transition-state theory on HSE06-D3(BJ)//r2SCAN+rVV10 run on amorphous Al2O3 surface with an OH density of 7.2 nm⁻², reaction O-H* + MoCl5 → O-MoCl4* + HCl at a full inhibitor layer of benzenethiol (bound by PhSH + OH* → C6H5S* + H2O; 2.7 per nm²), surface cell area 1.11 nm², p = 10 Pa (remark: not checked against measurements; from a constrained structure, not a true saddle; one patch of a glass that a learned potential made; the slab has a lower form; with estimated vibrations) finished: log10(k/s⁻¹) from the adsorbed state at 400 °C = 2.7